Calculated properties

## a-Si3N4 surface bearing 4.3 NH2 groups and 4.3 NH groups per nm², reaction N-H* + Ru(EtCp)2 → N-Ru(EtCp)* + EtCpH (Ru(EtCp)2 = bis(ethylcyclopentadienyl)ruthenium) at a full inhibitor layer of butyltrihydroxysilane (bound by Si(nBu)(OH)3 + NH2* → SiC4H11O3* + NH3; 3.4 per nm²), 1.16 nm² cell, gas at 10 Pa
transition-state theory on HSE06-D3(BJ)//r²SCAN+rVV10 results
remark: not checked against measurements; from a constrained structure, not a true saddle; its edge-sharing tetrahedra may be unusually reactive; one patch of a glass that a learned potential made; the slab has a lower form; with estimated vibrations
log10 of the rate constant of the reaction from the adsorbed state in s⁻¹ (250 °C): -50.2

## SiClOH_ads → SiOH_ads + Cl_ads on silicon-terminated tetragonal MoSi2(112)
optB88-vdW//rev-vdW-DF2 results
remark: the same calculation in rev-vdW-DF2 missed its lab check
activation barrier from the adsorbed reactant: 0.38 eV

## interstitial F in amorphous In-Ga oxide (In:Ga = 1:2), at a site where it rests at charge -1 as a fluoride ion, with F bonded to Ga at 1.92 Å, In at 2.14 Å, Fermi level at the conduction band minimum, against ½F2
DD-PBE0 results
remark: a learned potential made the glass; not checked against measurements; one site in one model
formation energy (charge -1): -3.91 eV

## fluorosilicate glass (SiOF) with 7% F (modelled as Si36F8O68), reaction Si-F + H2O → Si-OH + HF of one molecule with one Si-F bond, at one 1.58 Å bond picked for a low transition state, with the attacked Si bonded to 1 F and 3 O, and the leaving F to 1 Si, in the product
r²SCAN+rVV10 results
remark: the glass is a bond-switching model
distance from the attacked Si to the molecule's O: 1.61 Å

## a-HfO2 with a surface OH coverage of 6.7 per nm², reaction HCOOH → O2CH* + H* (by O-H scission), 1.19 nm² cell, gas at 10 Pa
transition-state theory on r²SCAN+rVV10 results
remark: this method missed its lab check on sticking probabilities; one patch of a glass that a learned potential made; other bonds change too; the product can fall back, so it assumes a further step that takes 1 s; the saddle may be that of another motion; with estimated vibrations
log10 of the net rate per site in s⁻¹, ignoring competing reactions (150 °C): 3.6
log10 of the net rate per site in s⁻¹, ignoring competing reactions (250 °C): 1.6
log10 of the net rate per site in s⁻¹, ignoring competing reactions (350 °C): -0.8
log10 of the net rate per site in s⁻¹, ignoring competing reactions (450 °C): -2.6

## bare W(110), reaction Mo(NtBu)2(NMe2)2 → C12H29MoN4* + H* (by C-H scission; Mo(NtBu)2(NMe2)2 = bis(tert-butylimido)bis(dimethylamido)molybdenum), 1.48 nm² cell, gas at 10 Pa
transition-state theory on optB88-vdW//r²SCAN+rVV10 results
remark: r2SCAN+rVV10 missed its lab check on sticking probabilities; with estimated vibrations
Arrhenius activation energy of the reaction from the adsorbed state (250 °C): 0.35 eV
log10 of the rate constant of the reaction from the adsorbed state in s⁻¹ (250 °C): 9.8
log10 of the reverse rate constant in s⁻¹ (250 °C): 1.0
log10 of the reaction probability per collision (250 °C): 0.0

## Zn-Si co-doped wurtzite AlN with 16.7% Zn and 16.7% Si on the cation sites, (0001) film at +2% biaxial strain, one quasi-random Al32Zn8Si8N48 cell, single domain
r²SCAN+rVV10 results
remark: not checked against measurements
elastic constant C11: 349 GPa
elastic constant C12: 108 GPa
elastic constant C13: 102 GPa
elastic constant C33: 337 GPa
elastic constant C44: 115 GPa

## the reaction SiClCH3* → SiCH3* + Cl* on Si-terminated IrSi(011) (axes b < a < c)
harmonic transition-state theory on rev-vdW-DF2 results
remark: this method missed its lab check on barriers
log10 of the forward rate constant in s⁻¹ (200 °C): 10.0
log10 of the forward rate constant in s⁻¹ (300 °C): 10.6
log10 of the forward rate constant in s⁻¹ (400 °C): 11.0
log10 of the backward rate constant in s⁻¹ (300 °C, per site at unit coverages): 10.1

## a-InGaZnO4 (low density, 4.75 g/cc), O atom (bonded to 1 In, 1 Ga and 1 Zn; 2.89 Å from the defect) at an O vacancy holding one H (charge -1; as H on metal; the missing O was bonded to 2 In and 1 Ga; nearest metals Ga at 1.8 Å, In at 2.2 Å, Zn at 2.7 Å, Ga at 3.0 Å and In at 3.2 Å)
HSE06 on r²SCAN geometries results
remark: such values missed their lab check; a learned potential made the glass; it may ionize in a larger cell; metals trap two of the electrons, and in HSE06 such forms are almost never as stable as charge +1
quadrupole coupling C_Q of ¹⁷O: -3.50 MHz

## clean NiSi(010) surface (indexed in Pnma with b as the shortest axis), Cl atom (bonded to Si, and to Ni of the surface; one of 2 alike) of intact adsorbed SiH2Cl2, coverage 0.89 per nm²
RPBE ΔSCF on r²SCAN+rVV10 geometries results
remark: its lab check passed, but had no case like this; the thin slab distorts; the surface is metastable, as it has a lower form; at best metastable, as a reacted form is lower
core-level Cl 2p3/2 binding energy (from the Fermi level, calibrated to one measured line): 198.59 eV

## α-alumina [R-3c], K-for-Al substitution, in the growth that favours it most, with chemical potentials relative to the elements of -2.77 eV for K and -6.62 eV for Al
r²SCAN with HSE06 band edges results
remark: not converged with the cell's size; not checked against measurements
formation energy with Fermi level at valence band top (charge -2): 12.33 eV
formation energy with Fermi level in mid gap: 4.22 eV

## Mn at the Σ19 (116)[1-10] symmetric tilt grain boundary in bcc Mo, substituting for Mo, 1.63 solute atoms per nm²
r2SCAN results
shortest Mn-Mo distance: 2.46 Å
Bader charge of the Mn solute: -0.22 e
expansion normal to the boundary, relative to the clean one: -0.12 Å